- Mo_6 on single-layer MoTe₂: r2SCAN+rVV10 (remark: this method missed its lab check; reactions weren't searched for, so a lower one may exist) energy of the surface-bond-breaking configuration relative to the lowest-energy intact configuration -10.78 eV